Within r2SCAN+rVV10, C18H12N2O4 (space group P-1) is found to have a number of electrons in occupied 2p states per N atom of 3.4 and an occupied N 2p band centre relative to the VBM of -3.04 eV.

Sc6AlSb2 (space group #189) was studied in r²SCAN, where its imaginary part of the interband dielectric function at 3 eV equals 11 and its imaginary part of the interband dielectric function at 5 eV equals 7.3.